Calculated properties

1. BaSbTe2F [P4/nmm, tetragonal]: vdW-DF3-opt2 formation energy -1.6 eV/atom
2. LiGdHg5Cd5Te6Se6 [P1, triclinic]: r2SCAN+rVV10 formation energy -0.6 eV/atom
3. Al2Ti5N3 [R-3m, rhombohedral]: DFT-r2SCAN formation energy -1.4 eV/atom
4. Th3Pd2Ge4 [C2/m]: DFT-r2SCAN formation energy -0.9 eV/atom